r²SCAN predicts that YCa₄O₄N (I4/m) has a net magnetization of 0.00 Bohr magnetons per atom.

r²SCAN predicts that spinel MgIn2O4 (Fd-3m) has a modulus of rigidity (G) of 65 GPa and an E of 170 GPa.

r2SCAN+rVV10 predicts that WNaS₄ (P2) has a calculated density of 4.16 g/cc, an energy above the convex hull of competing phases of 55 meV/atom and an atomization energy per atom of 4.40 eV per atom.

r²SCAN gives Al₇Na₉O₁₄ (P3̄m1) a mean atomic volume of 10.4 A^3/atom.

r²SCAN gives Mn2Os3Si (I4/mmm) a mean atomic volume of 13.1 A^3/atom.

r²SCAN predicts that Sc3VO (P4/mmm) has a net magnetization of 0.00 Bohr magnetons per atom.

r²SCAN predicts that Sc₄Ca₃O₉ (Amm2) has a mean atomic volume of 12.1 A^3/atom.

r²SCAN gives MnCoPtAl (P4/nmm) (elements: metals) a minimum site-exchange energy of two unlike atoms of 0.06 eV.

r²SCAN predicts that Ti₅C₃N (R3m) (remark: the magnetic order is undecided) has a largest local moment of 0.28 Bohr magnetons, a volume magnetization μ0M of 0.13 T, a Fermi-level spin polarization magnitude of 41 % and an energy advantage of parallel spin alignment over the best alternative arrangement of 0.0 meV per magnetic atom.

r²SCAN gives a (101) slab of Os₄Ta₃Li (I4₁/amd) a specific surface energy of 3.04 J/m^2.

r²SCAN predicts that ordered ZrGe₀.₇₅Si₁.₂₅ (I4̄m2) has a calculated density of 5.78 g/cc, an energy above the convex hull of competing phases of 11 meV/atom, an atomization energy per atom of 5.46 eV per atom and an electronic density of states at the Fermi level N(EF) of 0.23 per eV per atom.

r2SCAN+rVV10 predicts that Ag8Cd3MnSn4Te12SeS3 (Pm) has a mean atomic volume of 30.7 A^3/atom.

r²SCAN predicts that Zn₁₆Mg₂P₆Se₉ (F222) has an electronic part of the relative permittivity at the r²SCAN level of 7.74.

r²SCAN gives rutile zinc fluoride (P4₂/mnm) a calculated density of 4.94 g/cc and an atomization energy per atom of 3.64 eV per atom. Experimentally, it has a density of 4.95 g/cm³ (tetragonal) and a cohesive energy of 244.8 kcal/mol (experimental atomization energy per formula unit).

r2SCAN+U gives Ti₁₀ScCuO₂₂ (C2/m) a theoretical minimum direct band gap of 0.75 eV.

r2SCAN+rVV10 predicts that a (112) slab of thallium(III) arsenate (TlAsO₄) (Cmcm) (alternative slab cut) has a specific surface energy of 0.78 J/m^2.

r²SCAN gives a (001) slab of Ta₇ThLa₇SiO₃₂ (P1) a specific surface energy of 1.10 J/m^2.

r²SCAN gives Zn₂Co₄N (Cmmm) a largest local moment of 1.57 Bohr magnetons, a volume magnetization μ0M of 0.81 T, a Fermi-level spin polarization magnitude of 43 % and an energy advantage of parallel spin alignment over the best alternative arrangement of 6 meV per magnetic atom.

r²SCAN gives Cu7Ge2 (C2/m) a net magnetization of 0.00 Bohr magnetons per atom.

G0W0 with the Bethe-Salpeter equation (from r2SCAN) predicts that Hf₄LaBa₂TlO₁₂ (Pm) has a lowest G₀W₀-BSE excitation energy at Q = 0 of 4.86 eV and a theoretical binding energy of the exciton associated with the optical gap of 0.40 eV.

r²SCAN gives a (001) slab of Zr₄BN (P4̄m2) a work function Φ of 3.21 eV.

GGA-PBEsol gives the (100) surface of Sc2Hf3 (Cmcm) a work function Φ of 3.08 eV.

r²SCAN gives Ga₂Co₃B₃ (Cmcm) a modulus of rigidity (G) of 89 GPa and an E of 229 GPa.

DD-r2SCANH with spin-orbit coupling predicts that Zr2Sb2O7 (C2/c) has an Eg^dir − Eg (DD-r2SCANH) of 0.05 eV.

r²SCAN gives TiHf₂O₆ (Cc) a net magnetization of 0.00 Bohr magnetons per atom.

r²SCAN gives MoTi₇N₈ (Cmmm) a formation energy per atom of -1.74 eV per atom.

r²SCAN gives Sn₅B₂O₁₃ (P2) a mean atomic volume of 11.6 A^3/atom.

r2SCANh predicts that ZrCa₄N₄ (P4̄3m) has a theoretical band gap of 2.48 eV.

HSE gives Cs₄TeO₅ (I4) a theoretical minimum direct band gap of 3.62 eV and a theoretical band gap with SOC of 3.62 eV.

r²SCAN gives HfCu₂K₂Te₄ (C2/m) a net magnetization of 0.00 Bohr magnetons per atom.

r²SCAN predicts that Ni₂Sr₂GeP (P2₁) has a mean atomic volume of 20.6 A^3/atom.

r²SCAN predicts that V₈ThLu₇O₂₄ (Pm) has a calculated density of 8.43 g/cc, an energy above the convex hull of competing phases of 18 meV/atom, an atomization energy per atom of 6.82 eV per atom and an electronic density of states at the Fermi level N(EF) of 0.17 per eV per atom.